First-principles data

According to r²SCAN, Sc<sub>2</sub>MgSi<sub>2</sub> in P4/mbm has a modulus of rigidity (G) of 71.2 GPa, an E-modulus of 169 GPa, a Poisson ratio of 0.19, a crystal density of 3.04 g/cm3, a bulk modulus of 90.5 GPa and an elastic anisotropy (universal index) of 0.36.
According to r²SCAN, CaLa2GaO in P4/mmm has a modulus of rigidity (G) of 40.3 GPa, an E-modulus of 101 GPa, a Poisson ratio of 0.25, a crystal density of 5.57 g/cm3, a bulk modulus of 66.7 GPa and an elastic anisotropy (universal index) of 0.28.